Task: estimate the rVV10 result for Ti4AlC2As in P-6m2, #187 (remark: doubtful: it includes the strain energy of another functional's geometry).
Answer: formation energy from the elements -0.76 eV/atom

Task: estimate the GGA-PBEsol result for CoNiPd in Imm2, #44.
Answer: lowest zone-center optical phonon frequency (negative if imaginary) 155.5 cm-1

Q: What does PET-OMat-S (machine-learned potential) give for CsKNa2C4 in Pmm2, #25?
A: The formation energy from the elements is 0.19 eV/atom.

Task: estimate the GGA-PBEsol result for Ba2CaO3 in C2/c, #15 (+1.2% shear strain between [001] and [010]).
Answer: static dielectric constant 23.7